Simulation summary

1. 4H-SiC (P6₃mc, No. 186), Mn-on-Si substitution, 4H, site Si_k, q = +1, 2S = 2: PBEsol (remark: from a small supercell, whose images affect the defect strongly) interatomic separation r(Mn-C) for the 4 C atoms closest to Mn 1.89 Å, stretching force constant between manganese and each of its 4 nearest carbon atoms 10.3 eV/Å²